Relaxed structures from a DFT study of interstitial Re inside the layer in free-standing monolayer 2H-WSe2

They can include metastable forms and reference structures, such as a clean host or a free molecule. Learned potentials proposed many of the starting structures, and made any amorphous part.

A slab (ReSe72W36, charge -1), relaxed in r2SCAN+rVV10:
109
Lattice="19.7951 0 0 -9.8975 17.143 0 0 0 19" pbc="T T F"
Se 4.748 16.093 7.738
Se 6.62 1.908 7.835
Se 9.905 1.909 7.828
Se 13.195 1.897 7.838
Se 0.019 2.206 7.762
Se 4.965 4.776 7.831
Se 8.26 4.768 7.838
Se 11.555 4.763 7.839
Se 14.853 4.761 7.835
Se -1.664 4.944 7.767
Se 1.687 4.93 7.784
Se 6.612 7.627 7.833
Se 9.904 7.623 7.832
Se 13.194 7.622 7.834
Se -3.319 7.672 7.832
Se 0.005 7.693 7.828
Se 3.326 7.671 7.831
Se -4.947 10.484 7.824
Se -1.647 10.487 7.825
Se 1.64 10.484 7.824
Se 4.944 10.477 7.824
Se 8.248 10.477 7.837
Se 11.551 10.479 7.837
Se -6.558 13.32 7.844
Se -3.26 13.299 7.824
Se -0.007 13.32 7.822
Se 3.243 13.285 7.823
Se 6.542 13.302 7.844
Se 9.893 13.33 7.835
Se -8.092 16.129 7.794
Se -4.776 16.12 7.752
Se 8.066 16.092 7.778
Se -1.613 16.178 7.83
Se 1.6 16.171 7.83
Se 16.525 1.842 7.923
Se 3.317 1.872 7.914
W 9.894 0.003 9.499
Re 1.093 0.578 9.502
W 18.602 0.601 9.503
W 4.991 2.878 9.5
W 8.267 2.857 9.499
W 11.547 2.851 9.5
W 14.836 2.856 9.5
W 1.662 3.139 9.5
W -1.644 3.179 9.5
W 6.608 5.725 9.499
W 9.907 5.722 9.5
W 13.206 5.718 9.5
W -3.311 5.78 9.5
W 0.007 5.815 9.5
W 3.334 5.782 9.5
W -4.962 8.599 9.499
W -1.654 8.609 9.499
W 1.659 8.608 9.499
W 4.968 8.596 9.499
W 8.257 8.573 9.5
W 11.549 8.573 9.499
W -6.578 11.422 9.499
W -3.289 11.415 9.499
W -0.004 11.431 9.499
W 3.281 11.405 9.5
W 6.573 11.411 9.5
W 9.899 11.433 9.5
W 8.22 14.212 9.501
W 11.558 14.235 9.5
W -4.862 14.276 9.499
W -1.632 14.267 9.499
W 1.618 14.261 9.5
W 4.842 14.257 9.5
W -6.316 16.923 9.499
W 6.269 16.879 9.5
W -3.244 17.123 9.499
W 3.235 17.106 9.5
Se 16.525 1.842 11.078
Se 3.318 1.872 11.087
Se 6.62 1.908 11.164
Se 9.905 1.909 11.171
Se 13.195 1.897 11.162
Se 0.019 2.208 11.241
Se 4.965 4.776 11.168
Se 8.26 4.768 11.161
Se 11.555 4.763 11.16
Se 14.853 4.761 11.164
Se -1.665 4.945 11.233
Se 1.687 4.931 11.215
Se 6.612 7.627 11.166
Se 9.904 7.623 11.167
Se 13.195 7.623 11.165
Se -3.319 7.672 11.166
Se 0.004 7.693 11.17
Se 3.325 7.672 11.168
Se -4.947 10.484 11.174
Se -1.647 10.487 11.174
Se 1.64 10.484 11.174
Se 4.943 10.477 11.176
Se 8.248 10.477 11.162
Se 11.551 10.479 11.162
Se -6.557 13.32 11.155
Se -3.26 13.299 11.174
Se -0.008 13.32 11.177
Se 3.242 13.285 11.176
Se 6.541 13.302 11.156
Se 9.893 13.33 11.166
Se -8.09 16.128 11.208
Se -4.776 16.12 11.246
Se 8.064 16.091 11.226
Se -1.613 16.177 11.169
Se 1.599 16.171 11.17
Se 4.747 16.093 11.262

A slab (ReSe72W36, charge -1), relaxed in r2SCAN+rVV10:
109
Lattice="19.7951 0 0 -9.8975 17.143 0 0 0 19" pbc="T T F"
Se 7.952 16.021 7.373
Se 13.183 1.912 7.715
Se 16.549 1.95 7.748
Se 11.522 4.756 7.726
Se 14.843 4.756 7.709
Se -3.292 7.628 7.693
Se 0.014 7.618 7.749
Se 9.879 7.603 7.727
Se 13.183 7.613 7.698
Se -4.939 10.481 7.693
Se -1.639 10.484 7.704
Se 1.65 10.469 7.718
Se 4.936 10.451 7.718
Se 8.246 10.463 7.716
Se 11.538 10.479 7.71
Se -3.295 13.349 7.749
Se -0.007 13.34 7.718
Se 3.271 13.319 7.692
Se 6.554 13.267 7.681
Se 9.962 13.359 7.748
Se 1.62 16.195 7.718
Se 4.867 16.187 7.68
Se 9.861 1.911 7.762
Se 8.211 4.742 7.787
Se -1.621 4.767 7.8
Se 1.666 4.772 7.83
Se 3.305 7.603 7.779
Se 6.584 7.587 7.762
Se -6.581 13.358 7.801
Se -4.933 16.202 7.83
Se -1.662 16.206 7.779
Se 6.534 1.908 7.861
Se 0.05 1.985 7.918
Se 4.918 4.708 7.861
Se -8.155 16.197 7.919
Se 3.214 1.857 8.076
Re 9.561 16.952 9.035
W 4.92 14.271 9.34
W 8.193 14.298 9.293
W 6.579 17.091 9.293
W 9.912 -0.001 9.417
W 13.167 0.002 9.375
W 11.542 2.858 9.397
W 14.838 2.852 9.379
W 9.891 5.712 9.408
W 13.189 5.713 9.371
W 16.467 5.752 9.378
W -1.655 8.592 9.377
W 1.649 8.598 9.413
W 4.954 8.587 9.417
W 8.245 8.569 9.397
W 11.54 8.568 9.372
W 14.843 8.572 9.353
W -3.285 11.416 9.377
W 0.006 11.434 9.379
W 3.295 11.432 9.378
W 6.584 11.404 9.375
W 9.888 11.426 9.379
W 13.213 11.388 9.378
W -1.629 14.275 9.413
W 1.649 14.283 9.378
W -1.643 2.914 9.517
W 8.243 2.851 9.467
W 6.589 5.715 9.467
W 0.019 5.776 9.475
W 3.297 5.754 9.5
W -8.197 14.266 9.517
W -4.887 14.275 9.475
W -3.268 17.124 9.5
W 4.94 2.854 9.583
W 1.596 3.09 9.703
W -6.425 16.983 9.703
W 0.989 0.574 10.694
Se 16.464 1.847 11.035
Se 13.199 1.901 11.048
Se 14.831 4.762 11.038
Se 13.196 7.621 11.026
Se -3.321 7.652 11.035
Se -4.933 10.444 11.035
Se -1.642 10.482 11.044
Se 8.244 10.483 11.049
Se 11.538 10.466 11.038
Se 3.304 13.338 11.035
Se 6.586 13.339 10.998
Se 9.831 13.337 11.036
Se 4.946 16.18 10.998
Se 8.246 16.192 10.96
Se 9.927 1.901 11.091
Se 8.266 4.774 11.109
Se 11.556 4.767 11.055
Se -1.727 4.896 11.091
Se 6.608 7.649 11.091
Se 9.905 7.627 11.056
Se -0.024 7.705 11.087
Se 3.31 7.701 11.105
Se 1.652 10.508 11.058
Se 4.944 10.502 11.061
Se -6.523 13.202 11.091
Se -3.238 13.273 11.088
Se 0.027 13.322 11.058
Se -1.575 16.162 11.105
Se 1.669 16.176 11.061
Se 6.642 1.893 11.183
Se 4.959 4.808 11.183
Se 3.292 1.902 11.3
Se 1.664 5.007 11.267
Se -4.73 16.083 11.267
Se -0.124 2.505 11.627
Se -7.791 15.786 11.626

A slab (ReSe72W36, charge -1, net moment 2 μB), relaxed in r2SCAN+rVV10:
109
Lattice="19.7951 0 0 -9.8975 17.143 0 0 0 19" pbc="T T F"
Se 16.315 2.533 7.449
Se 8.701 15.72 7.45
Se -0.056 1.873 7.738
Se -1.655 5.002 7.79
Se -8.043 16.066 7.79
Se 3.311 1.883 7.866
Se 6.613 1.899 7.946
Se 1.637 4.784 7.866
Se 4.951 4.763 7.932
Se 3.301 7.635 7.946
Se 0.005 7.697 7.934
Se -4.879 16.157 7.934
Se 9.893 1.91 7.982
Se 13.156 1.889 7.987
Se 8.247 4.766 7.985
Se 11.524 4.779 8.003
Se 14.754 4.927 7.956
Se 6.601 7.616 7.985
Se 9.896 7.618 8.021
Se -3.324 7.714 7.96
Se 13.173 7.662 8.015
Se 8.251 10.448 8.003
Se 11.572 10.435 8.015
Se -4.935 10.485 8.002
Se -1.64 10.512 7.979
Se 1.656 10.503 7.97
Se 4.951 10.47 7.982
Se 9.994 13.171 7.957
Se -6.529 13.265 7.96
Se -3.264 13.324 7.979
Se 0.021 13.345 7.99
Se 3.311 13.348 8.008
Se 6.565 13.306 7.987
Se -1.623 16.182 7.97
Se 1.668 16.194 8.008
Se 5.002 16.221 8.032
Re 17.512 0.587 8.085
W -1.762 3.081 9.346
W -9.76 16.934 9.346
W 1.598 2.828 9.47
W 14.822 2.952 9.538
W -0.013 5.75 9.544
W 8.317 14.218 9.539
W -6.574 17.114 9.544
W 9.888 0.006 9.647
W 4.924 2.841 9.574
W 8.232 2.856 9.638
W 3.272 5.701 9.574
W 6.578 5.703 9.632
W -3.29 5.791 9.578
W -1.647 8.605 9.629
W 1.655 8.587 9.617
W 4.939 8.558 9.638
W 3.3 11.417 9.648
W -8.177 14.256 9.578
W -4.918 14.271 9.629
W -3.283 17.14 9.617
W 11.528 2.867 9.655
W 9.879 5.712 9.673
W 13.156 5.768 9.673
W -4.952 8.6 9.673
W 8.237 8.557 9.673
W 11.543 8.569 9.699
W -6.576 11.412 9.673
W -3.282 11.439 9.661
W 0.011 11.44 9.651
W 6.597 11.408 9.655
W 9.923 11.367 9.674
W -1.634 14.289 9.651
W 1.651 14.287 9.671
W 4.939 14.303 9.693
W 3.309 17.126 9.692
W 6.43 17.046 9.911
Se -0.146 1.821 10.954
Se 3.211 1.897 11.182
Se 16.5 2.032 11.181
Se 1.599 4.69 11.182
Se -1.644 4.778 11.209
Se 8.36 16.131 11.181
Se -8.232 16.188 11.209
Se 6.553 1.906 11.274
Se 9.879 1.909 11.313
Se 13.231 1.953 11.281
Se 4.896 4.731 11.253
Se 8.211 4.749 11.314
Se 11.531 4.76 11.336
Se 14.858 4.798 11.259
Se -3.28 7.633 11.301
Se 0.008 7.607 11.261
Se 3.277 7.579 11.274
Se 6.568 7.593 11.314
Se 9.876 7.607 11.35
Se -4.923 10.491 11.344
Se -1.631 10.482 11.319
Se 1.653 10.464 11.308
Se 4.943 10.458 11.314
Se 8.238 10.463 11.336
Se -6.577 13.343 11.301
Se -3.285 13.347 11.319
Se 0.004 13.336 11.327
Se 3.296 13.3 11.326
Se 6.657 13.34 11.281
Se 9.934 13.326 11.259
Se -4.956 16.204 11.261
Se -1.658 16.2 11.308
Se 1.619 16.204 11.326
Se 13.203 7.638 11.36
Se 11.566 10.473 11.36
Se 4.761 16.082 11.551

A slab (ReSe72W36, charge -1), relaxed in HSE06:
109
Lattice="19.7233 0 0 -9.8616 17.0809 0 0 0 19" pbc="T T F"
Se 16.269 2.498 7.434
Se 8.654 15.687 7.433
Se -0.019 1.886 7.68
Se -1.646 4.97 7.729
Se -8.024 16.017 7.729
Se 3.321 1.881 7.791
Se 1.646 4.782 7.792
Se 6.599 1.894 7.88
Se 9.861 1.903 7.924
Se 13.112 1.877 7.948
Se 4.946 4.753 7.865
Se 8.225 4.751 7.924
Se 14.706 4.887 7.903
Se 3.296 7.615 7.88
Se 6.584 7.594 7.924
Se -3.313 7.673 7.896
Se 0.006 7.667 7.865
Se -4.924 10.442 7.937
Se 4.936 10.435 7.924
Se -1.639 10.469 7.911
Se 1.647 10.463 7.904
Se 9.942 13.138 7.903
Se -6.517 13.221 7.896
Se -3.258 13.273 7.911
Se 0.018 13.295 7.924
Se 6.538 13.264 7.948
Se -4.862 16.099 7.865
Se -1.62 16.122 7.904
Se 11.486 4.755 7.951
Se 9.863 7.592 7.962
Se 13.126 7.625 7.955
Se 8.218 10.416 7.951
Se 11.523 10.401 7.955
Se 3.302 13.297 7.962
Se 1.661 16.139 7.962
Se 4.98 16.16 7.995
Re 17.389 0.549 8.229
W -1.721 3.049 9.281
W -9.726 16.913 9.281
W 1.624 2.835 9.39
W 4.918 2.836 9.501
W 14.766 2.937 9.501
W -0.004 5.729 9.47
W 3.272 5.687 9.501
W -3.278 5.758 9.515
W 1.649 8.554 9.546
W -8.157 14.209 9.515
W 8.283 14.166 9.501
W -6.546 17.059 9.471
W -3.273 17.078 9.546
W 9.84 0.006 9.585
W 8.207 2.847 9.573
W 11.485 2.85 9.603
W 6.562 5.686 9.566
W 9.847 5.693 9.612
W 13.116 5.739 9.614
W 4.926 8.53 9.573
W 8.21 8.528 9.612
W 11.503 8.539 9.635
W -4.933 8.563 9.605
W -1.641 8.568 9.557
W 9.885 11.336 9.614
W -6.556 11.373 9.605
W -3.275 11.394 9.59
W 0.005 11.395 9.58
W 3.282 11.366 9.585
W 6.568 11.368 9.602
W -4.905 14.222 9.557
W -1.634 14.234 9.58
W 1.635 14.229 9.609
W 4.917 14.24 9.657
W 3.286 17.066 9.657
W 6.318 16.933 9.957
Se -0.098 1.841 10.9
Se 3.217 1.896 11.105
Se 16.467 2.032 11.136
Se -1.626 4.749 11.133
Se 1.607 4.684 11.105
Se -8.205 16.145 11.133
Se 8.35 16.091 11.136
Se 6.532 1.898 11.201
Se 13.175 1.946 11.238
Se 4.885 4.718 11.18
Se 8.183 4.733 11.247
Se 14.812 4.781 11.204
Se -3.265 7.599 11.229
Se 0.009 7.575 11.185
Se 3.267 7.554 11.201
Se 6.547 7.567 11.247
Se -1.63 10.438 11.243
Se 1.637 10.418 11.237
Se -6.556 13.3 11.229
Se -3.28 13.296 11.243
Se 6.629 13.284 11.237
Se 9.903 13.283 11.204
Se -4.941 16.147 11.185
Se -1.664 16.136 11.237
Se 9.836 1.899 11.252
Se 11.49 4.743 11.274
Se 9.844 7.581 11.284
Se 13.158 7.609 11.292
Se 4.919 10.415 11.252
Se 8.209 10.426 11.274
Se 11.525 10.437 11.292
Se -4.908 10.451 11.27
Se 3.263 13.232 11.265
Se -0.009 13.28 11.257
Se 1.586 16.137 11.265
Se 4.66 15.975 11.567

A slab (ReSe72W36, charge -1), relaxed in HSE06:
109
Lattice="19.7233 0 0 -9.8616 17.0809 0 0 0 19" pbc="T T F"
Se 4.721 16.023 7.743
Se 6.598 1.896 7.839
Se 9.869 1.896 7.832
Se 13.146 1.885 7.842
Se 0.021 2.202 7.775
Se 8.23 4.746 7.842
Se 11.512 4.741 7.843
Se 14.799 4.739 7.841
Se 4.948 4.755 7.835
Se -1.659 4.928 7.772
Se 1.682 4.913 7.789
Se -3.309 7.642 7.836
Se 3.314 7.641 7.834
Se 6.588 7.594 7.837
Se 9.868 7.59 7.836
Se 13.146 7.59 7.839
Se 0.004 7.663 7.832
Se -4.931 10.442 7.829
Se -1.642 10.444 7.829
Se 1.632 10.441 7.828
Se 4.924 10.434 7.828
Se 8.216 10.433 7.842
Se 11.509 10.434 7.841
Se -3.248 13.244 7.828
Se 3.226 13.229 7.826
Se 6.517 13.248 7.848
Se -0.009 13.265 7.826
Se 9.856 13.273 7.836
Se 8.023 16.025 7.782
Se -8.051 16.068 7.796
Se -4.753 16.052 7.757
Se -1.606 16.112 7.833
Se 1.591 16.106 7.833
Se 16.467 1.824 7.929
Se 3.308 1.856 7.92
Se -6.537 13.269 7.851
Re 1.085 0.568 9.499
W 18.526 0.597 9.5
W 8.238 2.842 9.5
W 11.505 2.836 9.5
W 14.78 2.839 9.5
W 4.976 2.863 9.499
W 1.663 3.125 9.499
W -1.643 3.166 9.5
W 6.584 5.7 9.5
W 9.871 5.696 9.5
W 13.158 5.692 9.501
W -3.302 5.758 9.5
W 0.007 5.796 9.5
W 3.324 5.761 9.5
W 8.227 8.536 9.5
W 11.506 8.536 9.5
W -4.945 8.564 9.501
W -1.649 8.574 9.5
W 1.653 8.573 9.5
W 4.949 8.56 9.5
W -6.556 11.375 9.5
W -3.278 11.368 9.5
W -0.005 11.384 9.5
W 3.268 11.358 9.5
W 6.547 11.364 9.5
W 9.862 11.385 9.5
W -4.841 14.215 9.5
W -1.626 14.209 9.5
W 1.61 14.202 9.5
W 4.818 14.194 9.5
W 8.192 14.152 9.5
W 11.509 14.181 9.5
W 6.24 16.807 9.5
W -6.289 16.855 9.499
W 3.217 17.039 9.5
W -3.228 17.056 9.5
W -0.004 17.077 9.5
Se 16.467 1.824 11.071
Se 3.308 1.855 11.078
Se -6.537 13.269 11.149
Se 6.598 1.896 11.161
Se 9.869 1.896 11.168
Se 13.146 1.885 11.158
Se 0.021 2.202 11.224
Se 8.23 4.746 11.158
Se 11.512 4.741 11.158
Se 14.799 4.739 11.16
Se 4.948 4.754 11.164
Se -1.658 4.928 11.228
Se 1.683 4.912 11.21
Se -3.309 7.642 11.165
Se 3.314 7.641 11.166
Se 6.588 7.594 11.163
Se 9.868 7.59 11.164
Se 13.146 7.59 11.162
Se 0.004 7.663 11.169
Se -4.931 10.442 11.172
Se -1.642 10.444 11.172
Se 1.632 10.441 11.172
Se 4.924 10.434 11.173
Se 8.216 10.433 11.159
Se 11.508 10.435 11.159
Se -3.248 13.244 11.173
Se 3.227 13.229 11.175
Se 6.517 13.249 11.152
Se -0.009 13.265 11.174
Se 9.856 13.273 11.163
Se 8.023 16.025 11.217
Se -8.051 16.068 11.203
Se -4.753 16.052 11.242
Se -1.606 16.112 11.167
Se 1.591 16.106 11.167
Se 4.721 16.023 11.257

A slab (ReSe72W36, charge -1, net moment 2 μB), relaxed in HSE06:
109
Lattice="19.7233 0 0 -9.8616 17.0809 0 0 0 19" pbc="T T F"
Se 16.258 2.533 7.459
Se 8.681 15.659 7.458
Se -0.049 1.869 7.742
Se -1.651 4.993 7.796
Se -8.005 16.001 7.795
Se 3.304 1.876 7.87
Se 4.935 4.747 7.94
Se 1.633 4.77 7.871
Se 0.005 7.672 7.942
Se -4.858 16.096 7.941
Se 6.59 1.891 7.955
Se 9.855 1.903 7.991
Se 13.103 1.881 7.992
Se 8.217 4.749 7.994
Se 11.481 4.762 8.012
Se 14.698 4.91 7.963
Se 3.289 7.608 7.954
Se 6.578 7.588 7.994
Se 9.86 7.59 8.031
Se 13.125 7.634 8.024
Se -3.314 7.689 7.967
Se -4.918 10.445 8.012
Se 4.932 10.43 7.99
Se 8.221 10.408 8.012
Se 11.53 10.395 8.024
Se -1.635 10.474 7.989
Se 1.648 10.465 7.979
Se 9.958 13.12 7.962
Se -6.503 13.213 7.967
Se -3.252 13.274 7.989
Se 0.018 13.295 7.999
Se 3.295 13.296 8.014
Se 6.537 13.254 7.991
Se -1.618 16.122 7.979
Se 1.657 16.133 8.015
Se 4.974 16.157 8.04
Re 17.452 0.585 8.088
W -1.753 3.073 9.343
W -9.72 16.873 9.341
W 1.597 2.819 9.47
W 14.764 2.94 9.538
W -0.011 5.732 9.545
W 8.285 14.163 9.537
W -6.546 17.052 9.544
W 4.907 2.83 9.577
W 8.201 2.846 9.644
W 3.261 5.68 9.577
W 6.555 5.682 9.638
W -3.281 5.774 9.58
W 4.921 8.526 9.643
W -1.642 8.574 9.634
W 1.649 8.555 9.622
W -8.145 14.199 9.58
W -4.9 14.218 9.634
W -3.271 17.078 9.622
W 9.851 0.006 9.653
W 11.485 2.855 9.659
W 9.842 5.691 9.679
W 13.108 5.746 9.678
W 8.206 8.525 9.679
W 11.501 8.538 9.705
W -4.935 8.567 9.679
W 9.887 11.325 9.678
W -6.553 11.37 9.679
W -3.27 11.397 9.668
W 0.01 11.398 9.657
W 3.287 11.375 9.652
W 6.572 11.365 9.658
W -1.629 14.237 9.657
W 1.643 14.233 9.675
W 4.918 14.244 9.693
W 3.289 17.064 9.694
W 6.406 16.984 9.907
Se -0.148 1.811 10.942
Se 3.199 1.89 11.18
Se 16.444 2.031 11.173
Se 1.593 4.671 11.18
Se -1.638 4.76 11.203
Se -8.202 16.129 11.202
Se 8.337 16.072 11.171
Se 6.528 1.898 11.276
Se 9.843 1.902 11.315
Se 13.184 1.946 11.279
Se 4.877 4.714 11.254
Se 8.18 4.731 11.317
Se 11.489 4.741 11.337
Se 14.805 4.777 11.257
Se -3.269 7.605 11.303
Se 0.008 7.578 11.261
Se 3.265 7.551 11.275
Se 6.544 7.565 11.316
Se -1.625 10.443 11.322
Se 1.647 10.425 11.31
Se 4.925 10.42 11.314
Se 8.207 10.426 11.337
Se -4.907 10.452 11.346
Se -6.554 13.294 11.303
Se -3.274 13.298 11.321
Se 0.003 13.286 11.33
Se 3.282 13.251 11.327
Se 6.634 13.292 11.278
Se 9.896 13.279 11.256
Se -4.939 16.145 11.261
Se -1.653 16.141 11.31
Se 1.612 16.144 11.327
Se 9.84 7.579 11.352
Se 13.155 7.608 11.363
Se 11.523 10.435 11.362
Se 4.74 16.021 11.542

A slab (ReSe72W36, charge -2, net moment 1 μB), relaxed in r2SCAN+rVV10:
109
Lattice="19.7951 0 0 -9.8975 17.143 0 0 0 19" pbc="T T F"
Se 16.362 2.509 7.424
Se 8.708 15.771 7.423
Se 0.008 1.907 7.718
Se -1.637 5.011 7.747
Se -8.024 16.074 7.747
Se 3.342 1.889 7.842
Se 1.659 4.804 7.842
Se 6.625 1.897 7.934
Se 4.964 4.77 7.919
Se 14.774 4.91 7.923
Se 3.308 7.645 7.935
Se -3.318 7.711 7.936
Se 0.011 7.701 7.919
Se 9.991 13.194 7.924
Se -6.527 13.268 7.936
Se -4.871 16.157 7.918
Se 9.897 1.898 7.973
Se 13.164 1.855 7.978
Se 8.255 4.765 7.969
Se 11.533 4.765 7.981
Se 6.605 7.623 7.97
Se 9.9 7.619 7.997
Se 13.179 7.656 7.986
Se 11.572 10.441 7.987
Se -4.934 10.483 7.98
Se -1.644 10.508 7.967
Se 1.646 10.498 7.965
Se 4.945 10.478 7.975
Se 8.245 10.461 7.982
Se -3.267 13.32 7.967
Se 0.003 13.333 7.989
Se 3.276 13.327 8.007
Se 6.54 13.329 7.981
Se -1.631 16.173 7.964
Se 1.634 16.171 8.007
Se 4.905 16.164 8.025
Re 17.534 0.597 8.223
W -1.707 3.102 9.311
W -9.711 16.968 9.312
W 1.636 2.848 9.441
W 14.849 2.935 9.5
W -3.273 5.784 9.546
W -0.009 5.754 9.52
W 8.319 14.249 9.5
W -8.173 14.272 9.546
W -6.567 17.113 9.52
W 4.942 2.845 9.558
W 8.242 2.855 9.625
W 11.538 2.855 9.637
W 3.287 5.713 9.559
W 6.59 5.708 9.617
W 9.891 5.711 9.65
W 13.17 5.759 9.641
W -4.951 8.596 9.647
W -1.648 8.602 9.612
W 1.655 8.585 9.608
W 4.945 8.566 9.627
W -6.577 11.412 9.647
W -3.288 11.433 9.648
W -0.002 11.43 9.648
W 3.284 11.406 9.647
W 6.594 11.42 9.639
W 9.924 11.381 9.642
W -4.92 14.269 9.612
W -1.648 14.281 9.648
W -3.283 17.139 9.607
W -0.026 17.139 9.645
W 8.243 8.566 9.651
W 11.549 8.571 9.67
W 1.622 14.268 9.677
W 4.884 14.282 9.698
W 3.265 17.089 9.697
W 6.329 16.984 9.885
Se -0.101 1.845 10.929
Se 16.534 2.005 11.113
Se 8.356 16.171 11.115
Se 3.231 1.9 11.162
Se 1.612 4.703 11.162
Se 4.91 4.738 11.237
Se -1.635 4.777 11.191
Se 14.874 4.777 11.22
Se 0.006 7.6 11.245
Se 9.926 13.348 11.221
Se -8.225 16.193 11.193
Se -4.96 16.203 11.244
Se 6.563 1.907 11.262
Se 9.887 1.91 11.302
Se 13.249 1.944 11.257
Se 8.225 4.753 11.295
Se 11.547 4.756 11.308
Se -3.283 7.621 11.275
Se 3.285 7.585 11.263
Se 6.581 7.601 11.296
Se 9.887 7.611 11.323
Se 13.207 7.629 11.329
Se -4.933 10.483 11.322
Se -1.645 10.469 11.309
Se 1.641 10.451 11.306
Se 4.949 10.464 11.303
Se 8.244 10.477 11.31
Se 11.562 10.478 11.33
Se -6.587 13.344 11.275
Se -3.301 13.339 11.309
Se -0.022 13.319 11.331
Se 3.262 13.274 11.336
Se 6.66 13.359 11.257
Se -1.674 16.194 11.305
Se 1.582 16.187 11.335
Se 4.702 16.048 11.577

A slab (ReSe72W36, charge -2, net moment 1 μB), relaxed in r2SCAN+rVV10:
109
Lattice="19.7951 0 0 -9.8975 17.143 0 0 0 19" pbc="T T F"
Se -4.765 16.119 7.748
Se 4.743 16.096 7.738
Se 6.622 1.905 7.835
Se 9.904 1.91 7.83
Se 13.192 1.899 7.836
Se 0.023 2.189 7.766
Se 4.959 4.777 7.837
Se 8.256 4.769 7.84
Se 11.553 4.767 7.841
Se 14.853 4.763 7.837
Se -1.667 4.935 7.766
Se 1.687 4.932 7.778
Se 6.61 7.63 7.835
Se 9.902 7.628 7.836
Se 13.194 7.626 7.835
Se -3.315 7.67 7.831
Se 0.004 7.687 7.835
Se 3.321 7.675 7.829
Se -4.942 10.48 7.828
Se -1.644 10.486 7.823
Se 1.637 10.485 7.823
Se 4.938 10.476 7.826
Se 8.246 10.486 7.839
Se 11.549 10.487 7.841
Se -6.535 13.309 7.828
Se -3.255 13.3 7.831
Se -0.005 13.317 7.822
Se 3.241 13.286 7.825
Se 6.523 13.297 7.83
Se -8.07 16.111 7.809
Se 8.048 16.087 7.777
Se -1.608 16.175 7.829
Se 1.599 16.171 7.83
Se 16.516 1.844 7.924
Se 3.321 1.877 7.912
Se 9.895 13.355 7.855
W 9.896 0.002 9.501
Re 1.107 0.582 9.5
W 18.618 0.587 9.499
W 4.99 2.872 9.5
W 8.267 2.858 9.501
W 11.547 2.854 9.5
W 14.829 2.857 9.5
W 1.676 3.148 9.5
W -1.647 3.169 9.5
W 6.606 5.73 9.501
W 9.904 5.725 9.501
W 13.205 5.722 9.5
W -3.306 5.782 9.5
W 0.006 5.803 9.5
W 3.317 5.795 9.501
W -4.958 8.594 9.501
W -1.655 8.611 9.501
W 1.661 8.613 9.501
W 4.963 8.595 9.501
W 8.254 8.58 9.501
W 11.55 8.578 9.5
W -6.569 11.426 9.5
W -3.282 11.41 9.501
W -0.004 11.43 9.501
W 3.275 11.406 9.501
W 6.564 11.417 9.5
W 9.896 11.442 9.5
W -8.178 14.219 9.5
W 8.166 14.214 9.5
W -4.864 14.276 9.5
W -1.622 14.267 9.501
W 1.617 14.26 9.501
W 4.842 14.256 9.5
W -6.29 16.941 9.5
W 6.263 16.886 9.5
W -3.237 17.111 9.501
W 3.231 17.107 9.5
Se 16.516 1.844 11.076
Se 3.321 1.877 11.088
Se 9.895 13.356 11.145
Se 6.621 1.905 11.166
Se 9.905 1.91 11.171
Se 13.192 1.899 11.164
Se 0.022 2.189 11.233
Se 4.959 4.777 11.164
Se 8.256 4.769 11.161
Se 11.553 4.766 11.16
Se 14.853 4.763 11.164
Se -1.667 4.934 11.234
Se 1.686 4.932 11.222
Se 6.61 7.63 11.166
Se 9.902 7.629 11.165
Se 13.194 7.625 11.166
Se -3.315 7.67 11.17
Se 0.004 7.687 11.166
Se 3.321 7.675 11.173
Se -4.942 10.48 11.173
Se -1.644 10.486 11.178
Se 1.637 10.485 11.178
Se 4.938 10.476 11.175
Se 8.246 10.486 11.162
Se 11.549 10.487 11.16
Se -6.536 13.309 11.172
Se -3.256 13.3 11.17
Se -0.005 13.317 11.18
Se 3.241 13.287 11.176
Se 6.524 13.297 11.17
Se -8.07 16.111 11.191
Se 8.049 16.088 11.223
Se -1.608 16.175 11.172
Se 1.599 16.171 11.171
Se -4.766 16.119 11.253
Se 4.743 16.096 11.262
